| formula | space group | system | measured | method | remark | result |
|---|---|---|---|---|---|---|
| monoclinic Cu11Sb3 | No. 6 | Pd(Cu) center (site 6 of 6), on 1 of 22 sublattice sites | - | DFT (PBEsol) | - | mean density of states in a window of roughly ±0.4 eV centred on EF 0.269 states/eV per atom |
| triclinic Cd2BeMg3Se6 | No. 1 | - | - | SevenNet-l3i5 (machine-learned potential) | - | Hill shear modulus 16.87 GPa; Young's modulus (Voigt–Reuss–Hill average) 45.26 GPa; frequency of the highest optical mode at Γ in the computed cell 441.2 cm^-1; energy of mixing ΔE_mix (reference states: Be2CdSe3 and Mg2CdSe3, both in space group Cc) 9.307 meV/atom; Poisson's ratio (Hill) 0.341; vL (polycrystal) 4.105 km/s |
| rhombohedral AlZnBa2 | No. 160 | (11-20) face, 4.5 Å thick layer | - | DFT (PBEsol) | - | work function 2.6 eV |
| rhombohedral WRb3O3F3 | No. 146 | As(O) center, on 1 of 9 sublattice sites | - | hybrid DFT (HSE06) | - | calculated occupied-unoccupied gap 1.345 eV; net spin magnetisation per cell 1 μ_B; maximum site-projected spin moment 0.460 μ_B |
| Heusler Co2MnSi | - | - | ordered moment = 3.6 μB (L21, for Mn) | DFT (r2SCAN) | - | net spin magnetisation per cell 40 μ_B; maximum site-projected spin moment 3.150 μ_B |
| monoclinic Bi2GaIn6 | No. 12 | - | - | hybrid DFT (HSE06) | - | mean density of states in a window of roughly ±0.2 eV centred on EF 0.367 states/eV per atom |
| orthorhombic Pd4Ca3SrP4 | No. 25 | - | - | MACE-MPA-0 (machine-learned potential) | - | Debye temperature from elastic constants 311.6 K |
| ScZrTiNbC4 | Imma | - | - | HSE12s+SOC | doubtful: it includes the strain energy of another functional's geometry | energy of mixing ΔE_mix (reference states: ScZr2NbC4 and ScTi2NbC4, both in space group Imma) 46.76 meV/atom |
| rhombohedral Au3Pt2 | No. 166 | - | - | DFT (r2SCAN) | - | V/N 17 A^3/atom |
| tetragonal NbZrN | No. 129 | (1 0 0) face, 4.9 Å thick layer | - | r2SCAN+rVV10 | - | specific surface energy 2.7 J/m2 |
| tetragonal AuPd8 | No. 139 | (1 0 0) face, 16.5 Å thick layer | - | SG4 | - | mean density of states in a window of roughly ±0.2 eV centred on EF 2.098 states/eV per atom |
| Nb4Fe2NiPtSn4 | I-4 | - | - | hybrid DFT (HSE06) | - | V/N 18 A^3/atom |
| orthorhombic SnZrTe4 | No. 74 | (1 1 0) face, 5.6 Å thick layer | - | DFT (r2SCAN) | - | mean nearest-neighbor separation 2.803 Å; extent of the slab's atomic coordinates along the surface normal 4.775 Å; min. internuclear distance 2.723 Å |
| SrAu4In | F-43m | K substituting for Sr, 25% K | - | DFT (r2SCAN) | doubtful: two programs disagree under PBEsol | refractive index at a wavelength of 193 nm 1.266 |
| hexagonal ZnCoLa | No. 189 | (10-10) face, 12.1 Å thick layer | - | DFT (PBEsol) | - | mean density of states in a window of roughly ±0.2 eV centred on EF 0.672 states/eV per atom |
| La3CoGa3Ge2 | P-62m | (10-10) surface, 18.6 Å film | - | hybrid DFT (HSE06) | doubtful | work function 2.7 eV |
| orthorhombic barium zincate | No. 62 | (1 0 0) face, 11.9 Å thick layer | - | DFT (PBEsol) | - | electron affinity χ 1.8 eV |
| half-Heusler PdMgSb | - | (1 1 0) face, 6.6 Å thick layer | - | rMGGAC | - | mean density of states in a window of roughly ±0.2 eV centred on EF 0.691 states/eV per atom |
| tetragonal GaNiZr4 | No. 97 | (1 0 0) face, 13.3 Å thick layer | - | DFT (LDA) | doubtful: it includes the strain energy of another functional's geometry | specific surface energy 2.1 J/m2 |
| tetragonal ZrScS | No. 129 | - | - | MACE-MPA-0 (machine-learned potential) | - | V/N 20 A^3/atom |
| La3YN4 | Pm-3m | - | - | hybrid DFT (HSE06) | doubtful: it includes the strain energy of another functional's geometry | energy of mixing ΔE_mix (reference states: LaN and YN, both in space group Fm-3m) 64.76 meV/atom |
| CuAg4 | - | (001) thin film, ~11 Å thick ({103} of the parent tetragonal lattice), outermost Ag replaced by Zn | - | hybrid DFT (HSE06) | - | mean density of states in a window of roughly ±0.2 eV centred on EF 0.196 states/eV per atom |
| rhombohedral Ni2LiIO6 | No. 146 | V(Ni)^0 center (site 1 of 2), 40-atom simulation cell | - | r2SCANh | - | calculated maximum gap around the Fermi energy 2.067 eV; calculated occupied-unoccupied gap 0.000 eV; net spin magnetisation per cell 0.000 μ_B; maximum site-projected spin moment 1.738 μ_B |
| monoclinic InSc3Y2N6 | No. 6 | In(Sc)^0 center (site 2 of 3), relative to the pure elements, supercell of 24 atoms | - | optB86b-vdW | doubtful: it includes the strain energy of another functional's geometry | defect formation enthalpy ΔHf 4.5 eV |